When InAl2BAs4 (P3m1) (on the lattice of InAl2BP4) is calculated with r2SCAN meta-GGA, the average distance from each atom to its closest neighbor is 2.265 Å and the average distance from the As site to its first coordination shell is 2.312 Å.

We ran DFT (PBEsol) on ScW5 (Cmmm) and found that its elastic-constant Debye temperature TD is 326.0 K.

When As2AuGe (C2/m, No. 12) is calculated with r2SCAN+SOC, the theoretical bandgap energy is 0.00 eV.

When Al5AsSb4 (Cm, No. 8) is calculated with r2SCAN meta-GGA, the atomic volume is 28.0 Å³/atom.